With SevenNet-l3i5 (machine-learned potential), we obtain for cubic MgScCu4 [#216] ([111] axis strained uniaxially by -1%) (remark: without LO-TO splitting) a highest Γ-point phonon frequency of 308 cm^-1. With r²SCAN, we obtain for tetragonal Cd4SSe2Te [#115] (under 6 GPa pressure) (remark: without LO-TO splitting) a highest Γ-point phonon frequency of 297 cm^-1. With LDA, we obtain for RbCl2F [P4/mmm] (remark: without LO-TO splitting) a highest Γ-point phonon frequency of 452 cm^-1. With r²SCAN, we obtain for orthorhombic ScSbO4 [#65] ([010] axis strained uniaxially by +0.8%) (remark: without LO-TO splitting) a highest Γ-point phonon frequency of 776 cm^-1.